First-principles data

an optimally tuned hybrid with spin-orbit coupling run on SnAu₂BaS₄ in No. 20 finished: theoretical band gap = 1.69 eV
DFT (r2SCAN) run on CsKSnS3 in C2/m, (110) surface finished: surface energy = 0.16 J/m²
DFT (r2SCAN) run on SnMg₅Y₆ in No. 65 finished: shear modulus = 29 GPa, Young's modulus = 73 GPa
DFT (r2SCAN) run on Fe₄Mn₈Y in No. 8, (010) surface finished: work function = 3.84 eV
DFT (r2SCAN) run on Zr₃MgN in No. 63 finished: shear modulus = 66 GPa, Young's modulus = 164 GPa
DFT (r2SCAN) run on Gd2AgIn3 in Pmm2, (102) surface finished: surface energy = 0.92 J/m²
r2SCAN+rVV10 run on GaZr₃O in No. 62 finished: bulk modulus = 152 GPa
DFT (r2SCAN) run on B2 CdCa in No. 221, (111) surface finished: surface energy = 0.75 J/m²
a fit to the RPA's screening (on r2SCAN's bands) run on Al₃YN₄ in No. 8 finished: inverse range of the screening = 1.36 Å⁻¹
r2SCAN+rVV10 run on Ag2HgGeTe2S2 in Pmn21 finished: formation energy = -0.18 eV per atom
DFT (r2SCAN) run on BaPd2Ge in Pmmn finished: net magnetic moment = 0.00 μB per atom
G0W0 from r2SCAN (with r2SCAN's spin-orbit coupling added) run on InBF₄ in No. 62 finished: theoretical least direct gap by G0W0 with spin-orbit coupling = 7.62 eV, theoretical excess of the least direct gap over the band gap by G0W0 with spin-orbit coupling = 0.03 eV
DFT (r2SCAN) run on LiSrYS3 in Pnma finished: volume = 22.4 Å³ per atom
DFT (r2SCAN) run on V₁₆BiLu₁₅O₆₄ in No. 119 finished: formation energy = -3.18 eV per atom
DD-RSH-CAM with spin-orbit coupling run on CuNiSbS3 in P212121 finished: theoretical band gap = 1.73 eV
DFT (r2SCAN) run on PbPd₅Si in No. 123 finished: formation energy = -0.50 eV per atom
r2SCAN+rVV10 run on KErTe2 in R-3m, (10-14) surface finished: surface energy = 0.41 J/m²
r2SCAN+rVV10 run on BiScCa in No. 139 finished: formation energy = -0.83 eV per atom
r2SCAN+rVV10 run on BiSnKCs in No. 57, (100) surface finished: surface energy = 0.35 J/m²
hybrid DFT (HSE06) run on TaSmNaKO₅ in No. 129 (remark: 4f levels left out) finished: theoretical least direct gap = 5.08 eV
r2SCAN+rVV10 run on AlAu₃Sc₄ in No. 166 finished: density = 8.61 g/cm³, cohesive energy = 4.76 eV/atom, states at Fermi level = 0.55 per eV per atom
DFT (r2SCAN) run on TiMg₄N₄ in No. 63 finished: density = 3.05 g/cm³, energy above competing phases = 123 meV/atom, cohesive energy = 4.49 eV/atom
the study of a defect (r2SCAN, against HSE06's band edges) run on In₂Cu₂SeS₃ in No. 5, Ge substituting for Se (GeSe) finished: defect's formation energy in mid-gap, under the growth that favours it = 2.01 eV, defect's formation energy in mid-gap on its cheapest site, under the growth that favours it = 2.01 eV
r2SCAN+rVV10 run on LaSnBi in Cmcm finished: volume = 31.1 Å³ per atom
DFT (r2SCAN) run on NiFe₃Mo₆N₂ in No. 4, (201̄) surface finished: surface energy = 2.77 J/m²
DFT (r2SCAN) run on CoMgGe₂ in No. 63 finished: density = 6.30 g/cm³, energy above competing phases = 63 meV/atom, cohesive energy = 3.67 eV/atom, states at Fermi level = 0.33 per eV per atom
r2SCAN+rVV10 run on Nb₃Ge in No. 86, (110) surface finished: surface energy = 2.18 J/m²
r2SCAN+rVV10 run on CdBe4Te5 in I-4m2 finished: volume = 24.6 Å³ per atom
DFT (r2SCAN) run on SnMo₇W₂₄ in No. 225 finished: lowest optical vibration at Γ = 115 cm⁻¹, highest vibration at Γ, without the longitudinal shift = 252 cm⁻¹
the study of doping limits (r2SCAN+rVV10, against HSE06's band edges) run on Ca4BiBr5 in Cmmm finished: p-type doping limit above the valence-band top = 0.79 eV, n-type doping limit below the conduction-band bottom = -0.35 eV
DD-RSH-CAM with spin-orbit coupling run on chalcopyrite AlCuSe₂ finished: theoretical band gap = 2.97 eV [measured: band gap = 2.67 eV (chalcopyrite, 298 K)]
DFT (r2SCAN) run on Bi₄O₇ in No. 2, (110) surface finished: adsorption energy of whole H2 in r2SCAN = -0.07 eV